{"formula": "WAl", "sg": "P4/nmm, tetragonal", "xc": "MS1", "resistivity times mean free path, ρλ (along c) [10⁻¹⁶ Ω m²]": 26.06}
{"formula": "Zn₅S₂Se₂Te", "sg": "R3m, rhombohedral", "xc": "SG4", "remark": "without LO-TO splitting", "highest zone-center phonon [cm⁻¹]": 328}
{"formula": "Na₂Mg₂PAs", "sg": "P4mm, tetragonal", "xc": "DFT-PBEsol", "lowest optical phonon at the zone centre (negative if imaginary) [cm⁻¹]": 87.72}
{"formula": "AgIn₂", "sg": "P4/nmm, tetragonal", "xc": "vdW-DF-C09", "density of states within about 0.2 eV of the Fermi level [states/eV per atom]": 0.347}
{"formula": "ScZn2", "sg": "P6/mmm", "case": "-1% biaxial strain in the (0001) plane", "xc": "DFT (r2SCAN)", "lattice constant a [Å]": 4.264, "lattice constant c [Å]": 3.217, "density [g/cm³]": 5.759, "mean distance to the nearest neighbour [Å]": 2.622, "shortest distance from Zn to its first shell of neighbours [Å]": 2.462, "longest distance from Zn to its first shell of neighbours [Å]": 2.462}
{"formula": "Pt10PdAu", "sg": "C2/m", "xc": "DFT-PBEsol", "density [g/cm³]": 20.61, "mean distance to the nearest neighbour [Å]": 2.757, "lattice constant a [Å]": 7.861, "lattice constant b [Å]": 7.814, "lattice constant c [Å]": 6.230, "β of the conventional cell [°]": 108.3}
{"formula": "ScPd₅As", "sg": "P4/mmm, tetragonal", "xc": "mBEEF", "density of states within about 0.2 eV of the Fermi level [states/eV per atom]": 0.222}
{"formula": "Zn₂InNO₂", "sg": "Cmc2₁, orthorhombic", "xc": "DFT-PBEsol", "remark": "without LO-TO splitting", "highest zone-center phonon [cm⁻¹]": 589}
{"formula": "Mn₂OsSi", "sg": "Pmmm, orthorhombic", "case": "biaxially strained by +2.4% in the (100) plane", "xc": "OFR2", "remark": "doubtful", "volume [Å³ per atom]": 12}
{"formula": "TiAgCu", "sg": "I4mm, tetragonal", "xc": "WC", "volume [Å³ per atom]": 15}
{"formula": "TiSnO₄", "sg": "I4̄m2, tetragonal", "xc": "PET-OMAD-S+D3(BJ) (machine-learned potential)", "volume [Å³ per atom]": 12}
{"formula": "KTl₂TaO₄", "sg": "Cm, monoclinic", "case": "biaxially strained by -1% in the (001) plane", "xc": "DFT-PBEsol", "lowest optical phonon at the zone centre (negative if imaginary) [cm⁻¹]": 22.90, "mean electronic relative permittivity": 4.244, "long-wavelength refractive index (mean over directions)": 2.060}
{"formula": "NbIr", "sg": "Cmcm, orthorhombic", "xc": "hybrid DFT (HSE06)", "density of states within about 0.2 eV of the Fermi level [states/eV per atom]": 0.521, "mean Fermi velocity [10⁵ m/s]": 4.890}
{"formula": "Y₂AgGa", "sg": "P4/mmm, tetragonal", "case": "in the Y₂CuGa lattice", "xc": "DFT-PBEsol", "resistivity times mean free path, ρλ (in the basal plane) [10⁻¹⁶ Ω m²]": 17.09, "resistivity times mean free path, ρλ (along c) [10⁻¹⁶ Ω m²]": 14.66}
{"formula": "SrPbS₂", "sg": "P4/mmm, tetragonal", "xc": "DFT (LDA)", "volume [Å³ per atom]": 25}
{"formula": "SrInN", "sg": "P4/nmm, tetragonal", "xc": "MACE-MPA-0 (machine-learned potential)", "elastic constant C44 [GPa]": 34.71, "Poisson's ratio (Hill average)": 0.250, "longitudinal speed of sound in a polycrystal [km/s]": 4.050, "transverse speed of sound in a polycrystal [km/s]": 2.340, "elastic Debye temperature [K]": 279.0}
{"formula": "BaSn₂O₃", "sg": "C2/c, monoclinic", "xc": "vdW-DF2", "hole mass (harmonic mean over directions) [m_e]": 0.765, "shear modulus (Hill average) [GPa]": 17.14, "Young's modulus (Hill average) [GPa]": 44.91, "Poisson's ratio (Hill average)": 0.310, "longitudinal speed of sound in a polycrystal [km/s]": 3.518}
{"formula": "Hf₂CSn MAX phase", "sg": "P6₃/mmc, hexagonal", "case": "shear strain of +4.5% between the [11̄00] and [0001] directions", "xc": "r2SCAN+SOC", "density of states within about 0.2 eV of the Fermi level [states/eV per atom]": 0.361}
{"formula": "ScBiO₃", "sg": "Cc, monoclinic", "case": "biaxially strained by -3% in the (001) plane", "xc": "PBE0", "calculated smallest direct gap [eV]": 4.823, "energy relative to the unstrained cell [meV/atom]": 13.53, "mean in-plane stress, positive in tension [GPa]": -5.492}
{"formula": "SrGeN2", "sg": "I-42d", "xc": "DFT (r2SCAN)", "electron effective mass [electron masses]": 0.30}
{"formula": "CdHg3SSe3", "sg": "Pm", "xc": "PET-MAD-S 1.6 (machine-learned potential)", "formation energy [eV per atom]": -0.4}
{"formula": "Ru₇Rh", "sg": "Cmm2, orthorhombic", "xc": "TM", "volume [Å³ per atom]": 14}
{"formula": "SiGe₃", "sg": "I4̄2d, tetragonal", "xc": "DFT (r2SCAN)", "density [g/cm³]": 4.631, "mean distance to the nearest neighbour [Å]": 2.416, "lattice constant a [Å]": 5.608, "lattice constant c [Å]": 11.22, "mean distance from Si to its 4 nearest neighbours [Å]": 2.403}
{"formula": "Hf₂Al", "sg": "I4/mcm, tetragonal", "xc": "DFT (LDA)", "volume [Å³ per atom]": 19}